Task: estimate the HSE06 hybrid DFT result for a Li substitutional on Mg (LiMg) in periclase (MgO) (most stable geometry for each charge state) (remark: the supercell may bias an open shell's anisotropy; not checked against measurements).
Answer: variation in defect formation energy with Fermi level at the top of the valence band, charge state +1, isotropic volume change of -1.5% 21 meV, variation in defect formation energy with Fermi level at the top of the valence band, charge state +1, isotropic volume change of +1.5% -25 meV, E_form(ε = -1%) − E_form(ε = 0), uniaxial σ ∥ [110], q = +1, E_F = E_V, lowest-energy orientation 14 meV and E_form(ε = +1%) − E_form(ε = 0), uniaxial σ ∥ [110], q = +1, E_F = E_V, lowest-energy orientation 11 meV

Q: What does HSE06 hybrid DFT give for Ge on N's site in β-Si3N4 (space group P63/m) (in its lowest form at each charge) (remark: not checked against measurements)?
A: The variation in defect formation energy with Fermi level at the top of the valence band, charge state -1, isotropic volume change of -1.5% is 292 meV, the variation in defect formation energy with Fermi level at the top of the valence band, charge state -1, isotropic volume change of +1.5% is -302 meV, the formation enthalpy change of the defect in charge state -1 with -2% equibiaxial strain in the (001) plane, Fermi energy at the valence-band edge is 475 meV, the formation enthalpy change of the defect in charge state -1 with +2% equibiaxial strain in the (001) plane, Fermi energy at the valence-band edge is -552 meV, the E_form(ε = -1%) − E_form(ε = 0), uniaxial σ ∥ [100], q = -1, E_F = E_V, lowest-energy orientation is -119 meV and the E_form(ε = +1%) − E_form(ε = 0), uniaxial σ ∥ [100], q = -1, E_F = E_V, lowest-energy orientation is -228 meV.

Q: What does HSE06 hybrid DFT give for a native Ga interstitial (Ga_i) in 3C-GaP (most stable geometry for each charge state) (remark: not checked against measurements)?
A: The variation in defect formation energy with Fermi level at the top of the valence band, charge state +2, isotropic volume change of -1.5% is 186 meV, the variation in defect formation energy with Fermi level at the top of the valence band, charge state +2, isotropic volume change of +1.5% is -180 meV, the formation enthalpy change of the defect in charge state +2 with -2% equibiaxial strain in the (001) plane, Fermi energy at the valence-band edge is 440 meV, the formation enthalpy change of the defect in charge state +2 with +2% equibiaxial strain in the (001) plane, Fermi energy at the valence-band edge is -7 meV, the formation energy relative to the unstrained crystal at -1% strain under [110] uniaxial stress, charge +2, Fermi energy at the valence band edge is 187 meV and the formation energy relative to the unstrained crystal at +1% strain under [110] uniaxial stress, charge +2, Fermi energy at the valence band edge is -2 meV.

Task: estimate the HSE06 hybrid DFT result for a Sc interstitial (Sc_i) in diamond cubic Si (most stable geometry for each charge state).
Answer: variation in defect formation energy with Fermi level at the top of the valence band, charge state +2, isotropic volume change of -1.5% 150 meV, variation in defect formation energy with Fermi level at the top of the valence band, charge state +2, isotropic volume change of +1.5% -144 meV, change in defect formation energy at -2% biaxial strain in the (001) plane, most favorable orientation, charge state +2, Fermi level at the VBM 410 meV, change in defect formation energy at +2% biaxial strain in the (001) plane, most favorable orientation, charge state +2, Fermi level at the VBM 51 meV, E_form(ε = -1%) − E_form(ε = 0), uniaxial σ ∥ [110], q = +2, E_F = E_V, lowest-energy orientation 200 meV and E_form(ε = +1%) − E_form(ε = 0), uniaxial σ ∥ [110], q = +2, E_F = E_V, lowest-energy orientation 16 meV

Q: What does HSE06 hybrid DFT give for an Ir substitutional on Si (IrSi) in α-quartz SiO2 (space group P3_221, no. 154) (most stable geometry for each charge state) (remark: the supercell may bias an open shell's anisotropy; not checked against measurements)?
A: The formation energy change ΔE_form of the defect in charge state 0 for a -1.5% hydrostatic change in cell volume is 103 meV, the formation energy change ΔE_form of the defect in charge state 0 for a +1.5% hydrostatic change in cell volume is -90 meV, the strain-induced shift in formation energy under -2% in-plane biaxial strain on (001), charge state q = 0 is 177 meV, the strain-induced shift in formation energy under +2% in-plane biaxial strain on (001), charge state q = 0 is -102 meV, the change in defect formation energy at -1% strain under uniaxial stress along [100] for charge state 0, most favorable orientation is -8 meV and the change in defect formation energy at +1% strain under uniaxial stress along [100] for charge state 0, most favorable orientation is -63 meV.

Q: What does HSE06 hybrid DFT give for a Cd substitutional (CdC) in C (space group Fd-3m, no. 227) (most stable geometry for each charge state)?
A: The variation in defect formation energy with Fermi level at the top of the valence band, charge state +1, isotropic volume change of -1.5% is 652 meV, the variation in defect formation energy with Fermi level at the top of the valence band, charge state +1, isotropic volume change of +1.5% is -636 meV, the change in defect formation energy at -2% biaxial strain in the (001) plane, most favorable orientation, charge state +1, Fermi level at the VBM is 1663 meV, the change in defect formation energy at +2% biaxial strain in the (001) plane, most favorable orientation, charge state +1, Fermi level at the VBM is -1249 meV, the E_form(ε = -1%) − E_form(ε = 0), uniaxial σ ∥ [110], q = +1, E_F = E_V, lowest-energy orientation is 424 meV and the E_form(ε = +1%) − E_form(ε = 0), uniaxial σ ∥ [110], q = +1, E_F = E_V, lowest-energy orientation is -314 meV.

Q: What does GGA-PBEsol give for a P substitutional on Co (PCo) in B20 CoSi (remark: not checked against measurements)?
A: The formation energy relative to the unstrained crystal at -1.5% hydrostatic volume strain is 169 meV, the formation energy relative to the unstrained crystal at +1.5% hydrostatic volume strain is -168 meV, the change in defect formation energy at -2% biaxial strain in the (001) plane, most favorable orientation is 132 meV, the change in defect formation energy at +2% biaxial strain in the (001) plane, most favorable orientation is -438 meV, the E_form(ε = -1%) − E_form(ε = 0), uniaxial σ ∥ [100], lowest-energy orientation is -10 meV and the E_form(ε = +1%) − E_form(ε = 0), uniaxial σ ∥ [100], lowest-energy orientation is -91 meV.

Q: What does HSE06 hybrid DFT give for a F interstitial paired with an O interstitial (F_i–O_i) in 4H-SiC (most stable geometry for each charge state) (remark: not checked against measurements)?
A: The variation in defect formation energy with Fermi level at the top of the valence band, charge state -1, isotropic volume change of -1.5% is 359 meV, the variation in defect formation energy with Fermi level at the top of the valence band, charge state -1, isotropic volume change of +1.5% is -349 meV, the formation enthalpy change of the defect in charge state -1 with -2% equibiaxial strain in the (001) plane, Fermi energy at the valence-band edge is 325 meV, the formation enthalpy change of the defect in charge state -1 with +2% equibiaxial strain in the (001) plane, Fermi energy at the valence-band edge is -488 meV, the E_form(ε = -1%) − E_form(ε = 0), uniaxial σ ∥ [100], q = -1, E_F = E_V, lowest-energy orientation is -22 meV and the E_form(ε = +1%) − E_form(ε = 0), uniaxial σ ∥ [100], q = -1, E_F = E_V, lowest-energy orientation is -131 meV.

Q: What does HSE06 hybrid DFT give for an As substitutional on Al (AsAl) in alpha-Al2O3 (space group R-3c, no. 167) (most stable geometry for each charge state) (remark: not checked against measurements)?
A: The variation in defect formation energy with Fermi level at the top of the valence band, charge state +2, isotropic volume change of -1.5% is 66 meV, the variation in defect formation energy with Fermi level at the top of the valence band, charge state +2, isotropic volume change of +1.5% is -64 meV, the formation enthalpy change of the defect in charge state +2 with -2% equibiaxial strain in the (001) plane, Fermi energy at the valence-band edge is 242 meV, the formation enthalpy change of the defect in charge state +2 with +2% equibiaxial strain in the (001) plane, Fermi energy at the valence-band edge is 191 meV, the formation energy relative to the unstrained crystal at -1% strain under [100] uniaxial stress, charge +2, Fermi energy at the valence band edge is 44 meV and the formation energy relative to the unstrained crystal at +1% strain under [100] uniaxial stress, charge +2, Fermi energy at the valence band edge is 34 meV.

Task: estimate the HSE06 hybrid DFT result for a N substitutional on O paired with a N substitutional on O (NO–NO) in InGaZnO4 (space group P2/m, no. 10) (cation-ordered structure, lowest-energy configuration for each charge state) (remark: the spin is unsure; the supercell may bias an open shell's anisotropy; not checked against measurements).
Answer: variation in defect formation energy with Fermi level at the top of the valence band, charge state +2, isotropic volume change of -1.5% 211 meV, variation in defect formation energy with Fermi level at the top of the valence band, charge state +2, isotropic volume change of +1.5% -220 meV, formation enthalpy change of the defect in charge state +2 with -2% equibiaxial strain in the (001) plane, Fermi energy at the valence-band edge -96 meV, formation enthalpy change of the defect in charge state +2 with +2% equibiaxial strain in the (001) plane, Fermi energy at the valence-band edge -11 meV, formation energy relative to the unstrained crystal at -1% strain under [100] uniaxial stress, charge +2, Fermi energy at the valence band edge 11 meV and formation energy relative to the unstrained crystal at +1% strain under [100] uniaxial stress, charge +2, Fermi energy at the valence band edge -20 meV

Q: What does HSE06 hybrid DFT give for interstitial N in monoclinic HfO2 (space group P21/c) (in its lowest form at each charge) (remark: not checked against measurements)?
A: The variation in defect formation energy with Fermi level at the top of the valence band, charge state +3, isotropic volume change of -1.5% is 135 meV, the variation in defect formation energy with Fermi level at the top of the valence band, charge state +3, isotropic volume change of +1.5% is -189 meV, the formation enthalpy change of the defect in charge state +3 with -2% equibiaxial strain in the (001) plane, Fermi energy at the valence-band edge is 134 meV, the formation enthalpy change of the defect in charge state +3 with +2% equibiaxial strain in the (001) plane, Fermi energy at the valence-band edge is -289 meV, the formation energy relative to the unstrained crystal at -1% strain under [100] uniaxial stress, charge +3, Fermi energy at the valence band edge is -35 meV and the formation energy relative to the unstrained crystal at +1% strain under [100] uniaxial stress, charge +3, Fermi energy at the valence band edge is 20 meV.

Task: estimate the HSE06 hybrid DFT result for a H interstitial paired with a H interstitial (H_i–H_i) in zinc-blende Si0.5Ge0.5 (ordered alloy, lowest-energy configuration for each charge state) (remark: not checked against measurements).
Answer: formation energy change ΔE_form of the defect in charge state 0 for a -1.5% hydrostatic change in cell volume 41 meV, formation energy change ΔE_form of the defect in charge state 0 for a +1.5% hydrostatic change in cell volume -40 meV, ΔE_f at -2% biaxial strain in the (001) plane, lowest-energy defect orientation, q = 0 73 meV, ΔE_f at +2% biaxial strain in the (001) plane, lowest-energy defect orientation, q = 0 -70 meV, change in defect formation energy at -1% strain under uniaxial stress along [110] for charge state 0, most favorable orientation 16 meV and change in defect formation energy at +1% strain under uniaxial stress along [110] for charge state 0, most favorable orientation -18 meV

Task: estimate the GGA-PBEsol result for a Ti substitutional on Ru (TiRu) in B2 RuAl (remark: not checked against measurements).
Answer: formation energy relative to the unstrained crystal at -1.5% hydrostatic volume strain 97 meV, formation energy relative to the unstrained crystal at +1.5% hydrostatic volume strain -97 meV, strain-induced change in formation energy, (001) biaxial strain of -2% 107 meV, strain-induced change in formation energy, (001) biaxial strain of +2% -161 meV, strain-induced shift in formation energy, uniaxial stress along [100], ε = -1% 20 meV and strain-induced shift in formation energy, uniaxial stress along [100], ε = +1% -26 meV

Task: estimate the HSE06 hybrid DFT result for a Cr substitutional on Zr (CrZr) in m-ZrO2 (most stable geometry for each charge state) (remark: the supercell may bias an open shell's anisotropy; not checked against measurements).
Answer: formation energy change ΔE_form of the defect in charge state 0 for a -1.5% hydrostatic change in cell volume -80 meV, formation energy change ΔE_form of the defect in charge state 0 for a +1.5% hydrostatic change in cell volume 83 meV, strain-induced shift in formation energy under -2% in-plane biaxial strain on (001), charge state q = 0 -419 meV, strain-induced shift in formation energy under +2% in-plane biaxial strain on (001), charge state q = 0 301 meV, ΔE^f (q = 0, σ ∥ [100], ε = -1%) -31 meV and ΔE^f (q = 0, σ ∥ [100], ε = +1%) 35 meV

Task: estimate the HSE06 hybrid DFT result for a Tc substitutional on In (TcIn) in bixbyite In2O3 (most stable geometry for each charge state) (remark: the supercell may bias an open shell's anisotropy; not checked against measurements).
Answer: variation in defect formation energy with Fermi level at the top of the valence band, charge state +1, isotropic volume change of -1.5% -81 meV, variation in defect formation energy with Fermi level at the top of the valence band, charge state +1, isotropic volume change of +1.5% 78 meV, change in defect formation energy at -2% biaxial strain in the (001) plane, most favorable orientation, charge state +1, Fermi level at the VBM -74 meV, change in defect formation energy at +2% biaxial strain in the (001) plane, most favorable orientation, charge state +1, Fermi level at the VBM 138 meV, E_form(ε = -1%) − E_form(ε = 0), uniaxial σ ∥ [110], q = +1, E_F = E_V, lowest-energy orientation -19 meV and E_form(ε = +1%) − E_form(ε = 0), uniaxial σ ∥ [110], q = +1, E_F = E_V, lowest-energy orientation 14 meV

Task: estimate the HSE06 hybrid DFT result for a Ge monovacancy (VGe) in hexagonal GeO2 (most stable geometry for each charge state) (remark: depends on the cell's size; not checked against measurements).
Answer: formation energy change ΔE_form of the defect in charge state 0 for a -1.5% hydrostatic change in cell volume -26 meV, formation energy change ΔE_form of the defect in charge state 0 for a +1.5% hydrostatic change in cell volume 25 meV, strain-induced shift in formation energy under -2% in-plane biaxial strain on (001), charge state q = 0 184 meV, strain-induced shift in formation energy under +2% in-plane biaxial strain on (001), charge state q = 0 -208 meV, change in defect formation energy at -1% strain under uniaxial stress along [100] for charge state 0, most favorable orientation -23 meV and change in defect formation energy at +1% strain under uniaxial stress along [100] for charge state 0, most favorable orientation -84 meV

Task: estimate the GGA-PBEsol result for a Re substitutional on Ti (ReTi) in C54 TiSi2 (remark: not checked against measurements).
Answer: formation energy relative to the unstrained crystal at -1.5% hydrostatic volume strain -73 meV, formation energy relative to the unstrained crystal at +1.5% hydrostatic volume strain 73 meV, strain-induced change in formation energy, (001) biaxial strain of -2% -180 meV, strain-induced change in formation energy, (001) biaxial strain of +2% 148 meV, strain-induced shift in formation energy, uniaxial stress along [100], ε = -1% -39 meV and strain-induced shift in formation energy, uniaxial stress along [100], ε = +1% 37 meV

Task: estimate the HSE06 hybrid DFT result for an Al substitutional on Hf paired with a N substitutional on O (AlHf–NO) in ordered Hf0.5Zr0.5O2 (space group Pc, no. 7) (ordered alloy, lowest-energy configuration for each charge state) (remark: the supercell may bias an open shell's anisotropy; not checked against measurements).
Answer: variation in defect formation energy with Fermi level at the top of the valence band, charge state +1, isotropic volume change of -1.5% 27 meV, variation in defect formation energy with Fermi level at the top of the valence band, charge state +1, isotropic volume change of +1.5% -45 meV, formation enthalpy change of the defect in charge state +1 with -2% equibiaxial strain in the (001) plane, Fermi energy at the valence-band edge -20 meV, formation enthalpy change of the defect in charge state +1 with +2% equibiaxial strain in the (001) plane, Fermi energy at the valence-band edge -94 meV, formation energy relative to the unstrained crystal at -1% strain under [100] uniaxial stress, charge +1, Fermi energy at the valence band edge -2 meV and formation energy relative to the unstrained crystal at +1% strain under [100] uniaxial stress, charge +1, Fermi energy at the valence band edge -10 meV

Task: estimate the HSE06 hybrid DFT result for a Zn monovacancy paired with a H interstitial (V_Zn–H_i) in B4 ZnO (most stable geometry for each charge state) (remark: not checked against measurements).
Answer: formation energy change ΔE_form of the defect in charge state 0 for a -1.5% hydrostatic change in cell volume 21 meV, formation energy change ΔE_form of the defect in charge state 0 for a +1.5% hydrostatic change in cell volume -43 meV, strain-induced shift in formation energy under -2% in-plane biaxial strain on (001), charge state q = 0 -10 meV, strain-induced shift in formation energy under +2% in-plane biaxial strain on (001), charge state q = 0 -89 meV, change in defect formation energy at -1% strain under uniaxial stress along [100] for charge state 0, most favorable orientation -5 meV and change in defect formation energy at +1% strain under uniaxial stress along [100] for charge state 0, most favorable orientation -18 meV

Task: estimate the HSE06 hybrid DFT result for a Rh substitutional on Ga (RhGa) in hexagonal GaN (most stable geometry for each charge state) (remark: not checked against measurements).
Answer: formation energy change ΔE_form of the defect in charge state 0 for a -1.5% hydrostatic change in cell volume 75 meV, formation energy change ΔE_form of the defect in charge state 0 for a +1.5% hydrostatic change in cell volume -73 meV, strain-induced shift in formation energy under -2% in-plane biaxial strain on (001), charge state q = 0 289 meV, strain-induced shift in formation energy under +2% in-plane biaxial strain on (001), charge state q = 0 -302 meV, change in defect formation energy at -1% strain under uniaxial stress along [100] for charge state 0, most favorable orientation 46 meV and change in defect formation energy at +1% strain under uniaxial stress along [100] for charge state 0, most favorable orientation -56 meV

Q: What does HSE06 hybrid DFT give for a C substitutional on Al (CAl) in wurtzite AlN (space group P6_3mc, no. 186) (most stable geometry for each charge state) (remark: not checked against measurements)?
A: The variation in defect formation energy with Fermi level at the top of the valence band, charge state -1, isotropic volume change of -1.5% is -112 meV, the variation in defect formation energy with Fermi level at the top of the valence band, charge state -1, isotropic volume change of +1.5% is 101 meV, the formation enthalpy change of the defect in charge state -1 with -2% equibiaxial strain in the (001) plane, Fermi energy at the valence-band edge is -29 meV, the formation enthalpy change of the defect in charge state -1 with +2% equibiaxial strain in the (001) plane, Fermi energy at the valence-band edge is -68 meV, the E_form(ε = -1%) − E_form(ε = 0), uniaxial σ ∥ [100], q = -1, E_F = E_V, lowest-energy orientation is -91 meV and the E_form(ε = +1%) − E_form(ε = 0), uniaxial σ ∥ [100], q = -1, E_F = E_V, lowest-energy orientation is -58 meV.

Q: What does HSE06 hybrid DFT give for a Ta substitutional on Ga (TaGa) in monoclinic Ga2O3 (most stable geometry for each charge state) (remark: not checked against measurements)?
A: The variation in defect formation energy with Fermi level at the top of the valence band, charge state +2, isotropic volume change of -1.5% is 107 meV, the variation in defect formation energy with Fermi level at the top of the valence band, charge state +2, isotropic volume change of +1.5% is -105 meV, the formation enthalpy change of the defect in charge state +2 with -2% equibiaxial strain in the (001) plane, Fermi energy at the valence-band edge is 156 meV, the formation enthalpy change of the defect in charge state +2 with +2% equibiaxial strain in the (001) plane, Fermi energy at the valence-band edge is 28 meV, the formation energy relative to the unstrained crystal at -1% strain under [100] uniaxial stress, charge +2, Fermi energy at the valence band edge is -4 meV and the formation energy relative to the unstrained crystal at +1% strain under [100] uniaxial stress, charge +2, Fermi energy at the valence band edge is 8 meV.

Task: estimate the GGA-PBEsol result for a W substitutional on Cu (WCu) in C16 CuAl2 (remark: not checked against measurements).
Answer: formation energy relative to the unstrained crystal at -1.5% hydrostatic volume strain 102 meV, formation energy relative to the unstrained crystal at +1.5% hydrostatic volume strain -96 meV, strain-induced change in formation energy, (001) biaxial strain of -2% 213 meV, strain-induced change in formation energy, (001) biaxial strain of +2% -200 meV, strain-induced shift in formation energy, uniaxial stress along [100], ε = -1% 32 meV and strain-induced shift in formation energy, uniaxial stress along [100], ε = +1% -32 meV

Task: estimate the GGA-PBEsol result for a Pd substitutional (PdPt) in face-centered cubic Pt (remark: this method missed its lab check).
Answer: formation energy relative to the unstrained crystal at -1.5% hydrostatic volume strain -18 meV, formation energy relative to the unstrained crystal at +1.5% hydrostatic volume strain 16 meV, strain-induced change in formation energy, (111) biaxial strain of -2% -20 meV, strain-induced change in formation energy, (111) biaxial strain of +2% 16 meV, strain-induced shift in formation energy, uniaxial stress along [100], ε = -1% -2 meV and strain-induced shift in formation energy, uniaxial stress along [100], ε = +1% 2 meV

Q: What does GGA-PBEsol give for Pt on Ti's site in rock-salt TiC (space group Fm-3m) (remark: not checked against measurements)?
A: The formation energy relative to the unstrained crystal at -1.5% hydrostatic volume strain is 30 meV, the formation energy relative to the unstrained crystal at +1.5% hydrostatic volume strain is -27 meV, the strain-induced change in formation energy, (001) biaxial strain of -2% is 77 meV, the strain-induced change in formation energy, (001) biaxial strain of +2% is -42 meV, the strain-induced shift in formation energy, uniaxial stress along [100], ε = -1% is 14 meV and the strain-induced shift in formation energy, uniaxial stress along [100], ε = +1% is -10 meV.

Q: What does HSE06 hybrid DFT give for a Ni substitutional on Y (NiY) in bixbyite Y2O3 (most stable geometry for each charge state) (remark: the supercell may bias an open shell's anisotropy; not checked against measurements)?
A: The formation energy change ΔE_form of the defect in charge state 0 for a -1.5% hydrostatic change in cell volume is -191 meV, the formation energy change ΔE_form of the defect in charge state 0 for a +1.5% hydrostatic change in cell volume is 175 meV, the ΔE_f at -2% biaxial strain in the (001) plane, lowest-energy defect orientation, q = 0 is -326 meV, the ΔE_f at +2% biaxial strain in the (001) plane, lowest-energy defect orientation, q = 0 is 118 meV, the change in defect formation energy at -1% strain under uniaxial stress along [110] for charge state 0, most favorable orientation is -116 meV and the change in defect formation energy at +1% strain under uniaxial stress along [110] for charge state 0, most favorable orientation is 6 meV.

Q: What does HSE06 hybrid DFT give for a vacancy of Ga next to interstitial H in CuAu-I ordered InGaAs2 (space group P-4m2) (an ordered alloy, in its lowest form at each charge) (remark: not checked against measurements)?
A: The formation energy change ΔE_form of the defect in charge state 0 for a -1.5% hydrostatic change in cell volume is -28 meV, the formation energy change ΔE_form of the defect in charge state 0 for a +1.5% hydrostatic change in cell volume is -18 meV, the strain-induced shift in formation energy under -2% in-plane biaxial strain on (001), charge state q = 0 is -41 meV, the strain-induced shift in formation energy under +2% in-plane biaxial strain on (001), charge state q = 0 is -142 meV, the formation energy at -1% strain under uniaxial stress along [100] (tetragonal axes) relative to the unstrained crystal, charge state 0, energetically most favourable orientation is -15 meV and the formation energy at +1% strain under uniaxial stress along [100] (tetragonal axes) relative to the unstrained crystal, charge state 0, energetically most favourable orientation is -36 meV.

Q: What does HSE06 hybrid DFT give for a P substitutional (PGe) in Ge-I (most stable geometry for each charge state)?
A: The variation in defect formation energy with Fermi level at the top of the valence band, charge state +1, isotropic volume change of -1.5% is -26 meV, the variation in defect formation energy with Fermi level at the top of the valence band, charge state +1, isotropic volume change of +1.5% is 25 meV, the formation enthalpy change of the defect in charge state +1 with -2% equibiaxial strain in the (001) plane, Fermi energy at the valence-band edge is 52 meV, the formation enthalpy change of the defect in charge state +1 with +2% equibiaxial strain in the (001) plane, Fermi energy at the valence-band edge is 217 meV, the formation energy relative to the unstrained crystal at -1% strain under [110] uniaxial stress, charge +1, Fermi energy at the valence band edge is 57 meV and the formation energy relative to the unstrained crystal at +1% strain under [110] uniaxial stress, charge +1, Fermi energy at the valence band edge is 54 meV.

Task: estimate the HSE06 hybrid DFT result for a beryllium–oxygen divacancy (VBe–VO) in wurtzite BeO (most stable geometry for each charge state) (remark: not checked against measurements).
Answer: formation energy change ΔE_form of the defect in charge state 0 for a -1.5% hydrostatic change in cell volume 106 meV, formation energy change ΔE_form of the defect in charge state 0 for a +1.5% hydrostatic change in cell volume -115 meV, strain-induced shift in formation energy under -2% in-plane biaxial strain on (001), charge state q = 0 190 meV, strain-induced shift in formation energy under +2% in-plane biaxial strain on (001), charge state q = 0 -306 meV, change in defect formation energy at -1% strain under uniaxial stress along [100] for charge state 0, most favorable orientation 29 meV and change in defect formation energy at +1% strain under uniaxial stress along [100] for charge state 0, most favorable orientation -77 meV

Q: What does HSE06 hybrid DFT give for a vacancy of Ca in CaF2 (space group Fm-3m) (in its lowest form at each charge) (remark: not checked against measurements)?
A: The variation in defect formation energy with Fermi level at the top of the valence band, charge state -2, isotropic volume change of -1.5% is 138 meV, the variation in defect formation energy with Fermi level at the top of the valence band, charge state -2, isotropic volume change of +1.5% is -147 meV, the change in defect formation energy at -2% biaxial strain in the (001) plane, most favorable orientation, charge state -2, Fermi level at the VBM is 120 meV, the change in defect formation energy at +2% biaxial strain in the (001) plane, most favorable orientation, charge state -2, Fermi level at the VBM is -546 meV, the E_form(ε = -1%) − E_form(ε = 0), uniaxial σ ∥ [110], q = -2, E_F = E_V, lowest-energy orientation is 18 meV and the E_form(ε = +1%) − E_form(ε = 0), uniaxial σ ∥ [110], q = -2, E_F = E_V, lowest-energy orientation is -66 meV.